[PET-MAD, harmonic, on a structure that the potential relaxed and DFT didn't] CuLaN2Sr [I4mm]: lowest optical phonon at Γ (negative if imaginary) by a learned potential = 103 cm⁻¹, highest phonon at Γ without the LO shift by a learned potential = 622 cm⁻¹, lowest phonon among the waves that double the cell (negative if imaginary) by a learned potential = 42 cm⁻¹, most imaginary phonon (negative, or 0 if there is none) by a learned potential = 0 cm⁻¹, top of the phonon spectrum by a learned potential = 648 cm⁻¹, mean phonon frequency by a learned potential = 238 cm⁻¹
[G0W0 from r2SCAN] I2O5W2 [C2/c]: calculated excess of the least direct gap over the band gap by G0W0, before the exciton = 0.09 eV
[r²SCAN] Ta7Si [Pmmm]: volume = 17.4 Å³/atom
[derived from AFQMC on cohesion (with the RPA's size correction)] Mo2O7Zn [R-3]: correlation contribution to the cohesive energy = 2.94 eV per atom
[r2SCAN+U] O3WZn [Fddd]: lead of the lowest order, collinear or not, over parallel spins = 224 meV per magnetic atom
[r²SCAN] CoN4TaZn3 [P1]: net moment = 0.22 μB/atom
[r2SCAN+rVV10] S6Sb3V [C2/m]: volume = 23.0 Å³/atom
[r2SCAN+rVV10] BiSnTe3 [R-3]: volume = 35.8 Å³/atom
[r²SCAN] C2TiU2 [C2/m]: energy of formation = -0.39 eV/atom
[r²SCAN] MoNSc2 [P4mm]: calculated band gap = 0.00 eV
[r²SCAN] Bi6O12Ru (01-1) [P-1]: work function = 4.50 eV
[r²SCAN] AsLiMn [P4/nmm]: net moment = 0.00 μB/atom
[r²SCAN] GaRb2S4Tl [I-42m]: net moment = 0.00 μB/atom
[r2SCAN+U] LiNiO4Rh [Imma]: energy of formation = -1.30 eV/atom
[r2SCAN+rVV10] RuSbTe4 [Pm]: net moment = 0.00 μB/atom
[r2SCAN+rVV10] Cd4AlPTe4 [P21]: volume = 31.6 Å³/atom
[the learned potential PET-MAD, at its own relaxed structure and not DFT's] CaO6Pd2Se [P21/m]: volume in a learned potential, at its own relaxed structure = 12.40 Å³ per atom, formation energy in a learned potential, at its own relaxed structures = -1.152 eV per atom, energy above rivals in a learned potential, at its own relaxed structures = 169 meV per atom
[r2SCAN+rVV10] GeOSn [Ama2]: volume = 18.9 Å³/atom
[r²SCAN] CInMg2 [P63/mmc]: density = 3.90 g/cm³, energy above competing phases = 427 meV/atom, cohesive energy = 3.03 eV/atom, states at Fermi level = 0.45 per eV per atom
[r²SCAN] NiAs-type chromium(II) selenide: shear modulus = 22 GPa, Young's modulus = 61 GPa
[r2SCAN+rVV10] As3Mn7 [P63mc]: volume = 15.9 Å³/atom
[r²SCAN] CaMnO5Si [C2/c]: bulk modulus = 149 GPa
[r²SCAN] SrCuMoN3 [P21/c], no spin: density = 5.31 g/cm³, cohesive energy = 4.89 eV/atom
[r²SCAN] B39Be3La7 [R3]: net moment = 0.00 μB/atom